According to PBEsol, Cs<sub>2</sub>SnBr<sub>3</sub>I<sub>3</sub> in Fmm2, No. 42 (remark: doubtful: the gap is so narrow that the bands may be inverted) has a hole conductivity effective mass (directional harmonic mean) of 0.628 m0.
According to PBEsol, a sheet of SnS2 has an electron affinity χ of 5.4 eV.
According to PBEsol, Ta<sub>2</sub>CS in Amm2, No. 38 ((001) plane strained biaxially by +2.4%) has a distance from carbon to the furthest atom in its first coordination sphere of 2.295 angstrom and a relative change in the (001) interplanar spacing of -2.626 %.
At the PBEsol level, LuRhCo in Imma, No. 74 ((001) plane strained biaxially by +3%) shows a net magnetic moment μ of 0.4 μB/atom.
At the PBE level, Na<sub>3</sub>SI in Pm-3m, No. 221 shows a ΔE<sub>f</sub> of -1.2 eV atom⁻¹.
At the rev-vdW-DF2 level, ordered WSe<sub>0.5</sub>Te<sub>1.5</sub> in P3m1, No. 156 (ε = -4.5% along [1-100], all other strain components zero) shows a calculated energy gap of 0.6 eV.
According to MACE-MPA-0+D3(BJ) (machine-learned potential), ordered ZnGe<sub>0.25</sub>Si<sub>0.75</sub>Sb<sub>2</sub> in P-4, No. 81 has a ΔE<sub>f</sub> of 0.1 eV atom⁻¹.
According to PET-OMAD-S (machine-learned potential), ordered VSi<sub>0.75</sub>Ge<sub>0.25</sub> in Pmmm, No. 47 has a bulk modulus B of 166 GPa.
According to PBE+U, RbPbFeF5 in Imma has a largest local spin magnetic moment μ<sub>spin</sub> of 4.210 Bohr magnetons.
At the PET-OMat-S (machine-learned potential) level, Ti3Pd3GeSi2 in P-62m shows a lowest zone-center optical phonon frequency (negative if imaginary) of 90.15 cm-1.
At the LDA level, ordered Ga<sub>0.625</sub>Al<sub>0.375</sub>Se<sub>0.75</sub>S<sub>0.25</sub> in P3m1, No. 156 ((0001) plane strained biaxially by +2%) shows a hole conductivity effective mass (directional harmonic mean) of 0.191 m0.
According to PBEsol, PdNiGe<sub>2</sub> in P2<sub>1</sub>/m, No. 11 ((010) plane strained biaxially by -1.5%) has an average volume per atom of 14 A^3/atom.